When the gas-phase dissociative ionization e⁻ + WO2H2 → WO2H + H⁺ + 2 e⁻ is calculated with B2GP-PLYP-D3(BJ)//ωB97X-D3(BJ) (remark: not checked against measurements), the 0 K thermochemical threshold energy is 17.00 eV.

We ran B2GP-PLYP-D3(BJ)//ωB97X-D3(BJ) on Mo(CO)2(NH3)⁻ formation through loss of neutral CO in DEA to gaseous Mo(CO)3(NH3) (remark: not checked against measurements) and found that its 0 K thermochemical threshold energy is 1.93 eV.

We ran PBE0-D3(BJ)//ωB97X-D3(BJ) on the gas-phase dissociative ionization e⁻ + InH3(py) → InH3⁺ (as loosely held pieces) + pyridine + 2 e⁻ (py: pyridine) (remark: not checked against measurements) and found that its 0 K thermochemical threshold energy is 10.27 eV.

We ran ωB97M-V//ωB97X-D3(BJ) on the gas-phase ion-pair formation e⁻ + Al(allyl)2 → Al(allyl)⁺ (rearranged) + allyl⁻ + e⁻ (remark: not checked against measurements) and found that its 0 K thermochemical threshold energy is 8.07 eV.

When the gas-phase dissociative ionization e⁻ + Ga(NCO)2 → Ga(NCO)⁺ + NCO + 2 e⁻ is calculated with B2GP-PLYP-D3(BJ)//ωB97X-D3(BJ) (remark: not checked against measurements), the 0 K thermochemical threshold energy is 11.96 eV.

We ran CCSD(T)//ωB97X-D3(BJ) on the gas-phase dissociative ionization e⁻ + AlH(OiPr) → AlH⁺ + OiPr + 2 e⁻ (remark: not checked against measurements) and found that its 0 K thermochemical threshold energy is 11.81 eV.

When the gas-phase ion-pair formation e⁻ + MgCl(NMe2) → MgCl⁺ + NMe2⁻ + e⁻ is calculated with ωB97M-V//ωB97X-D3(BJ) (remark: not checked against measurements), the 0 K thermochemical threshold energy is 10.04 eV.

We ran B2GP-PLYP-D3(BJ)//ωB97X-D3(BJ) on the gas-phase ion-pair formation e⁻ + AlCl3(PMe3) → AlCl2(PMe3)⁺ + Cl⁻ + e⁻ (remark: not checked against measurements) and found that its 0 K thermochemical threshold energy is 7.35 eV.

When the gas-phase dissociative ionization e⁻ + tBuCOOH → (CH3)3CCO2⁺ (as loosely held pieces) + H + 2 e⁻ (parent molecule: pivalic acid) is calculated with r2SCAN-D4//ωB97X-D3(BJ), the 0 K thermochemical threshold energy is 10.03 eV.

When the gas-phase ion-pair formation e⁻ + TaO(OMe) → TaO⁻ + OCH3⁺ (rearranged) + e⁻ is calculated with B2GP-PLYP-D3(BJ)//ωB97X-D3(BJ) (remark: not checked against measurements; spin-contaminated), the 0 K thermochemical threshold energy is 11.13 eV.

When the fragmentation of gaseous Si(CF3)Cl2 into SiCl2 and CF3⁻ upon electron capture is calculated with CCSD(T)//ωB97X-D3(BJ) (remark: not checked against measurements), the 0 K thermochemical threshold energy is -0.07 eV.

When the gas-phase dissociative electron attachment e⁻ + BBr3(SMe2) → BBr2(SMe2)⁻ (as loosely held pieces) + Br is calculated with r2SCAN-D4//ωB97X-D3(BJ) (remark: not checked against measurements; a ground state's spin is unsure), the 0 K thermochemical threshold energy is 3.25 eV.

When the gas-phase ion-pair dissociation e⁻ + SbF2Br → SbFBr⁺ + F⁻ + e⁻ is calculated with r2SCAN-D4//ωB97X-D3(BJ) (remark: not checked against measurements), the 0 K thermochemical threshold energy is 9.82 eV.

When the gas-phase dissociative electron attachment e⁻ + AlOF2 → AlF2⁻ + O is calculated with PBE0-D3(BJ)//ωB97X-D3(BJ) (remark: not checked against measurements), the 0 K thermochemical threshold energy is 2.51 eV.

We ran PBE0-D3(BJ)//ωB97X-D3(BJ) on the gas-phase dissociative electron attachment e⁻ + Sb(OMe)3 → Sb(OMe)2⁻ + OCH3 (remark: not checked against measurements) and found that its 0 K thermochemical threshold energy is 1.90 eV.

We ran PBE0-D3(BJ)//ωB97X-D3(BJ) on the gas-phase ion-pair formation e⁻ + AlMe2(OPh) → AlMe2⁺ + OPh⁻ + e⁻ (remark: not checked against measurements) and found that its 0 K thermochemical threshold energy is 8.18 eV.

We ran B2GP-PLYP-D3(BJ)//ωB97X-D3(BJ) on the gas-phase dissociative electron attachment e⁻ + InCl2(NEt2) → InCl(NEt2) + Cl⁻ (remark: not checked against measurements) and found that its 0 K thermochemical threshold energy is 0.11 eV.

We ran PBE0-D3(BJ)//ωB97X-D3(BJ) on CFI⁻ formation by electron attachment to gas-phase CFBrI with loss of a neutral bromine atom (remark: not checked against measurements) and found that its 0 K thermochemical threshold energy is 0.60 eV.

When the gas-phase dissociative ionization e⁻ + SbCl2(NMe2) → SbCl(NMe2)⁺ + Cl + 2 e⁻ is calculated with ωB97M-V//ωB97X-D3(BJ) (remark: not checked against measurements), the 0 K thermochemical threshold energy is 10.36 eV.

When the gas-phase dissociative ionization e⁻ + SnO(OH) → Sn(OH)⁺ + O + 2 e⁻ is calculated with CCSD(T)//ωB97X-D3(BJ) (remark: not checked against measurements), the 0 K thermochemical threshold energy is 10.21 eV.

We ran B2GP-PLYP-D3(BJ)//ωB97X-D3(BJ) on the gas-phase ion-pair formation e⁻ + Ta(NtBu)F3 → Ta(NtBu)F2⁺ + F⁻ + e⁻ (remark: not checked against measurements) and found that its 0 K thermochemical threshold energy is 10.89 eV.

We ran B2GP-PLYP-D3(BJ)//ωB97X-D3(BJ) on the gas-phase ion-pair formation e⁻ + GeH3Ph → GeH2Ph⁺ + H⁻ + e⁻ (remark: not checked against measurements) and found that its 0 K thermochemical threshold energy is 9.64 eV.

We ran B2GP-PLYP-D3(BJ)//ωB97X-D3(BJ) on the gas-phase dissociative ionization e⁻ + Zr(NHMe)(OMe)3 → Zr(NHMe)(OMe)2 + OCH3⁺ (rearranged) + 2 e⁻ (remark: not checked against measurements) and found that its 0 K thermochemical threshold energy is 12.09 eV.

When the gas-phase dissociative ionization e⁻ + BMe2(OMe) → BMe(OMe) + CH3⁺ + 2 e⁻ is calculated with CCSD(T)//ωB97X-D3(BJ) (remark: not checked against measurements), the 0 K thermochemical threshold energy is 14.15 eV.

We ran r2SCAN-D4//ωB97X-D3(BJ) on the gas-phase dissociative electron attachment e⁻ + TaCl3(OiPr) → TaCl2(OiPr) + Cl⁻ (remark: not checked against measurements) and found that its 0 K thermochemical threshold energy is 0.86 eV.

We ran ωB97M-V//ωB97X-D3(BJ) on the gas-phase dissociative ionization e⁻ + SiMe2(OiPr) → SiMe(OiPr) + CH3⁺ + 2 e⁻ (remark: not checked against measurements) and found that its 0 K thermochemical threshold energy is 11.80 eV.

We ran r2SCAN-D4//ωB97X-D3(BJ) on the gas-phase dissociative ionization e⁻ + tBuNH2 → CH3C(CH2)(CH3)NH2 + H⁺ + 2 e⁻ (parent molecule: tert-butylamine) and found that its 0 K thermochemical threshold energy is 17.67 eV.

When the gas-phase dissociative ionization e⁻ + ZnMe(SiCl3) → Zn(SiCl3)⁺ + CH3 + 2 e⁻ is calculated with r2SCAN-D4//ωB97X-D3(BJ) (remark: not checked against measurements), the 0 K thermochemical threshold energy is 10.19 eV.

When the gas-phase dissociative electron attachment e⁻ + BMe(PH3) → B(PH3) + CH3⁻ is calculated with PBE0-D3(BJ)//ωB97X-D3(BJ) (remark: not checked against measurements; a ground state's spin is unsure), the 0 K thermochemical threshold energy is 3.97 eV.

We ran CCSD(T)//ωB97X-D3(BJ) on the gas-phase dissociative ionization e⁻ + GaH2(OSiMe3) → GaH(OSiMe3)⁺ (rearranged) + H + 2 e⁻ (remark: not checked against measurements) and found that its 0 K thermochemical threshold energy is 10.21 eV.

When the gas-phase dissociative electron attachment e⁻ + Se(NH2)(OiPr) → Se(OiPr)⁻ + NH2 is calculated with B2GP-PLYP-D3(BJ)//ωB97X-D3(BJ) (remark: not checked against measurements), the 0 K thermochemical threshold energy is 0.72 eV.

When dissociative electron ionisation of an isolated GaClBr molecule giving neutral GaBr, Cl⁺ and 2 outgoing electrons is calculated with ωB97M-V//ωB97X-D3(BJ) (remark: not checked against measurements), the 0 K thermochemical threshold energy is 15.02 eV.